With r2SCAN+SOC, we obtain for Ba₃Hg₁₀In (space group Immm) (r2SCAN-relaxed structure, a < b < c) a ⟨vF⟩ of 4.15 ×10⁵ m/s.
With DFT (r2SCAN), we obtain for MAX-phase V₂GaC (r2SCAN lattice parameters and atomic positions) a ⟨vF⟩ of 3.83 ×10⁵ m/s.
Calculations on TiNi2Cu (space group Pmmn) (r2SCAN structure, axes a < c < b) with DFT-PBEsol yield a ⟨vF⟩ of 4.03 ×10⁵ m/s.
With LAK, we obtain for TaNi₂TeSe (space group Pnma) (r²SCAN meta-GGA geometry, axes labelled c, a, b from longest to shortest) (remark: without dispersion, so weakly bound layers or chains may lie too far apart) a ⟨vF⟩ of 3.73 ×10⁵ m/s.
With hybrid DFT (HSE06), we obtain for ScGe₂ (space group Cmcm) (after r2SCAN structural relaxation, unit cell with c < a < b) a ⟨vF⟩ of 9.44 ×10⁵ m/s.
Calculations on LuRu (space group Pm3̄m) (r2SCAN lattice parameters and atomic positions) with hybrid DFT (HSE06) yield a ⟨vF⟩ of 9.72 ×10⁵ m/s.
Calculations on C15 ZrMo₂ (space group Fd3̄m) (r2SCAN lattice parameters and atomic positions) with DFT-PBEsol yield a ⟨vF⟩ of 5.99 ×10⁵ m/s.
With LAK, we obtain for body-centered cubic Li (r2SCAN lattice parameters and atomic positions) a ⟨vF⟩ of 9.94 ×10⁵ m/s.
With hybrid DFT (HSE06), we obtain for KCu₄As₂ (space group R3̄m) (r2SCAN lattice parameters and atomic positions) a ⟨vF⟩ of 8.87 ×10⁵ m/s.
Calculations on Pt₂Al₃ (space group P3̄m1) (r2SCAN lattice parameters and atomic positions) with r2SCAN+SOC yield a ⟨vF⟩ of 10.2 ×10⁵ m/s.
With hybrid DFT (HSE06), we obtain for TiP-type ZrAs (space group P63/mmc) (r2SCAN structure) a ⟨vF⟩ of 5.56 ×10⁵ m/s.
Calculations on YNiGe (space group Pnma) (r²SCAN meta-GGA geometry, axes labelled c, a, b from longest to shortest) with LAK yield a ⟨vF⟩ of 4.27 ×10⁵ m/s.
Calculations on Sc₄BCl₆ (space group Pbam) (after r2SCAN structural relaxation, unit cell with c < a < b) with DFT (r2SCAN) yield a ⟨vF⟩ of 2.53 ×10⁵ m/s.
With DFT-PBEsol, we obtain for Y2CdGe2 (space group P4/mbm) (r2SCAN structure) a ⟨vF⟩ of 4.99 ×10⁵ m/s.
With hybrid DFT (HSE06), we obtain for Sc₃P (space group Pnma) (after r2SCAN structural relaxation, unit cell with c < a < b) a ⟨vF⟩ of 2.21 ×10⁵ m/s.
Calculations on beta1-Cu₃Al (r2SCAN lattice parameters and atomic positions) with LAK (remark: the lattice has imaginary phonons at 295 K in one or more functionals) yield a ⟨vF⟩ of 12.4 ×10⁵ m/s.
Calculations on Au₂PbP₂ (space group Cmcm) (structure optimized with r2SCAN, axes chosen so that b > c > a) with DFT-PBEsol yield a ⟨vF⟩ of 8.05 ×10⁵ m/s.
With hybrid DFT (HSE06), we obtain for rocksalt LaS (r2SCAN lattice parameters and atomic positions) (remark: without dispersion, so weakly bound layers or chains may lie too far apart) a ⟨vF⟩ of 9.68 ×10⁵ m/s.
With DFT-PBEsol, we obtain for LiPt7 (space group Fm-3m) (r2SCAN structure) a ⟨vF⟩ of 5.13 ×10⁵ m/s.
With hybrid DFT (HSE06), we obtain for AlB2-type NbB₂ (r2SCAN lattice parameters and atomic positions) a ⟨vF⟩ of 10.3 ×10⁵ m/s.
Calculations on LuAgSi (space group P6̄2m) (r2SCAN lattice parameters and atomic positions) with DFT-PBEsol yield a ⟨vF⟩ of 3.96 ×10⁵ m/s.
With LAK, we obtain for Zr₅Pt₃ (space group P6₃/mcm) (r2SCAN lattice parameters and atomic positions) a ⟨vF⟩ of 2.69 ×10⁵ m/s.
With DFT (r2SCAN), we obtain for D024 TiPt3 (space group P63/mmc) (r2SCAN structure) a ⟨vF⟩ of 3.59 ×10⁵ m/s.
With hybrid DFT (HSE06), we obtain for CaIrSi₃ (space group I4mm) (r2SCAN lattice parameters and atomic positions) a ⟨vF⟩ of 6.98 ×10⁵ m/s.
With r2SCAN+SOC, we obtain for L12 ScPd3 (space group Pm-3m) (r2SCAN structure) a ⟨vF⟩ of 5.62 ×10⁵ m/s.
Calculations on Ca3Pb (space group Pm-3m) (r2SCAN structure) with DFT (r2SCAN) (remark: its Fermi surface is small, so slight doping could change this greatly; it has a gap, or nearly one, in some functional, so may be no metal; the lattice has imaginary phonons at 295 K in one or more functionals) yield a ⟨vF⟩ of 2.59 ×10⁵ m/s.
Calculations on C15 CaPt₂ (space group Fd3̄m) (r2SCAN lattice parameters and atomic positions) with LAK yield a ⟨vF⟩ of 5.50 ×10⁵ m/s.
With DFT (r2SCAN), we obtain for NaCu₄Sb₂ (space group R3̄m) (r2SCAN lattice parameters and atomic positions) a ⟨vF⟩ of 8.35 ×10⁵ m/s.
With DFT (r2SCAN), we obtain for rocksalt YS (r2SCAN lattice parameters and atomic positions) a ⟨vF⟩ of 9.69 ×10⁵ m/s.
Calculations on ZrNiP₂ (space group P4/nmm) (r2SCAN lattice parameters and atomic positions) with hybrid DFT (HSE06) yield a ⟨vF⟩ of 7.69 ×10⁵ m/s.
Calculations on BaNiSn3 (space group I4mm) (r2SCAN structure) with hybrid DFT (HSE06) yield a ⟨vF⟩ of 8.10 ×10⁵ m/s.
Calculations on half-Heusler MgPdSb (space group F-43m) (r2SCAN structure) with LAK yield a ⟨vF⟩ of 9.29 ×10⁵ m/s.